First-principles data

[PBEsol ΔSCF on r²SCAN+rVV10 geometries] clean (0001) surface of cobalt, surface Co atom (bonded to 9 Co, and to Al of the adsorbate; 0.1 Å above the adsorbate-free surface's top heavy atom; one of 2 alike) beside intact adsorbed AlEt3, 1.19 nm⁻² coverage (remark: its lab check passed, but had no case like this; partly dissociated, with a bond stretched by over 18%; at best metastable, as a reacted form is lower; about the mean of a spin-split line): core-level Co 2p3/2 binding-energy shift (relative to the substrate's own line) = -0.14 eV
[HSE06 ΔSCF on r²SCAN+rVV10 geometries] hydroxylated α-Al2O3(0001), with 15.3 bridging OH per nm², Co atom (in C5H5Co; bonded to 5 C, and to 3 O of the surface) of the adsorbed product of the step O-H* + CoCp2 → O-Co(C5H5)* + CpH, coverage 0.73 per nm² (remark: not checked against measurements; the program warned about the relaxation's electronic state; the product may have lower forms; less sure, as electrons probably drifted into a level that the hole pulls down; about the mean of a spin-split line; functionals disagree widely; less sure for a transition metal in a compound): core-level Co 2p3/2 binding-energy shift (relative to Co bonded to 7 C in gaseous CoCp(CO)2) = -1.25 eV